{"formula": "Si", "sg": "C2/m, monoclinic", "case": "point defect V_Si⁰ (site 2 of 4), 48-site supercell", "xc": "r2SCAN", "remark": "doubtful: the moment doesn't fit the electron count, so bands are partly filled on this k-mesh", "total magnetic moment per cell [Bohr magnetons]": 0.750, "maximum local spin moment [Bohr magnetons]": 0.228}
{"formula": "TiNbCN", "sg": "P4/mmm", "case": "(110) surface, 4.3 Å film", "xc": "PBEsol", "specific surface energy [J m⁻²]": 1.68}
{"formula": "ordered K0.25Na0.75I", "sg": "Pm-3m, cubic", "case": "point defect Se_I (next to 6 Na), 1 of 16 replaced", "xc": "LDA", "total magnetic moment per cell [Bohr magnetons]": 0.997, "maximum local spin moment [Bohr magnetons]": 0.383}
{"formula": "L10 NiPt (110) surface", "case": "3.8 Å thick film", "xc": "PBE", "density of electronic states g(E) within roughly 0.2 eV on either side of the Fermi level [states/eV per atom]": 1.548, "near-EF spin polarization [%]": -61.12, "maximum local spin moment [Bohr magnetons]": 0.863}
{"formula": "cubic Cs2SnBr6 (111) surface", "case": "12.5 Å thick film", "xc": "PBEsol", "average distance from each atom to its closest neighbor [angstrom]": 2.871, "distance between the top and bottom atomic planes of the slab [angstrom]": 9.273, "smallest interatomic separation [angstrom]": 2.613}
{"formula": "Sc2MgS4", "sg": "Fd-3m", "xc": "PBEsol", "D_calc [g/cc]": 2.716, "average distance from each atom to its closest neighbor [angstrom]": 2.474, "a-axis lattice constant [angstrom]": 10.58, "mean interatomic distance between magnesium and its 4 nearest neighbouring atoms [angstrom]": 2.438, "experiment": "a = 10.63 Å (spinel)"}
{"formula": "NiAg3 (111) surface", "sg": "Pm-3m, cubic", "case": "11.3 Å thick film", "xc": "r2SCAN", "electron work function [eV]": 4.59}
{"formula": "Sc3AlN4", "sg": "R-3m", "case": "(11-20) surface, 6.3 Å film", "xc": "PBE", "average distance from each atom to its closest neighbor [angstrom]": 2.007, "distance between the top and bottom atomic planes of the slab [angstrom]": 4.643, "smallest interatomic separation [angstrom]": 1.886}